Computed values

* monoclinic LuHOSe (P2_1/m): r2SCAN+D3(BJ) (remark: doubtful) hole effective mass mh* harmonically averaged over directions 0.764 m₀
* monoclinic TaB2F8 (C2/m): rVV10 formation energy per atom -2.4 eV atom⁻¹